Calculated properties

LAK on r2SCAN geometries predicts that an H atom (neighbours Zn at 1.61 Å (which has 4 O), In at 1.98 Å (4 O); nearest O at 2.42 and 2.44 Å) with the most spin in its sphere at interstitial H (charge 0; as H on metal; nearest metals Zn at 1.6 Å, In at 2.0 Å, Zn at 2.5 Å, Zn at 2.7 Å and Ga at 3.0 Å) in InGaZnO4 with an amorphous structure (remark: a learned potential made the glass; the structure isn't a minimum in HSE06; this form is never the stable one in HSE06) has an isotropic ¹H hyperfine coupling of 463 MHz, a principal ¹H hyperfine value (smallest in size) of 462 MHz, a principal ¹H hyperfine value (middle in size) of 463 MHz and a principal ¹H hyperfine value (largest in size) of 466 MHz.
r2SCAN meta-GGA predicts that an H atom (neighbours Ga at 1.65 Å (which has 3 O), Ga at 1.97 Å (4 O); nearest O at 2.53 and 2.53 Å) at an O vacancy holding one H (charge 0; as H on metal; the missing O was bonded to 2 Ga and 1 Zn; nearest metals Ga at 1.8 Å, Zn at 2.0 Å, Ga at 2.2 Å, Ga at 2.6 Å and Ga at 2.8 Å) in amorphous Ga-Zn-O with Ga:Zn = 5:1 (remark: not checked against measurements; a learned potential made the glass; this form is never the stable one in HSE06) has an isotropic ¹H hyperfine coupling of 125 MHz, a principal ¹H hyperfine value (smallest in size) of 120 MHz, a principal ¹H hyperfine value (middle in size) of 123 MHz and a principal ¹H hyperfine value (largest in size) of 132 MHz.